formula & symmetry & system & functional & result \\
\hline
rhombohedral GePb5C2 & R3m & - & rev-vdW-DF2 & DOS near E_F (about ±0.2 eV) 0.307 states/eV per atom \\
tetragonal FePt2Ni & P4/mmm & -0.5% biaxial strain in the (001) plane & r2SCAN & DOS near E_F (about ±0.2 eV) 0.576 states/eV per atom; average v_F 4.440 10⁵ m/s; near-E_F spin polarization -52.86 %; largest on-site spin moment 3.493 Bohr magnetons; energy relative to the unstrained structure 0.616 meV atom⁻¹; average of the two in-plane principal stresses (tension taken as positive) -1.562 GPa \\
Ir2CdGa & P4/mmm & - & r2SCAN & DOS near E_F (about ±0.2 eV) 0.275 states/eV per atom; average v_F 8.358 10⁵ m/s \\
tetragonal La3Zn2Ga & P4/mmm & +1.5% biaxial strain in the (100) plane, other dimensions held & r2SCAN & DOS near E_F (about ±0.2 eV) 1.052 states/eV per atom; energy relative to the unstrained structure 4.015 meV atom⁻¹; average of the two in-plane principal stresses (tension taken as positive) 1.573 GPa \\